TiSiO4 (Cmmm); LDA; formation enthalpy -3.24 eV/atom
Pb3Ga5 (C222); PET-MAD-S 1.6 (machine-learned potential); formation enthalpy 0.13 eV/atom
Ge2Sb2Se5 (P-3m1); LDA; formation enthalpy -0.23 eV/atom
SiGeO4 (Cmmm); SevenNet-l3i5 (machine-learned potential); formation enthalpy -2.10 eV/atom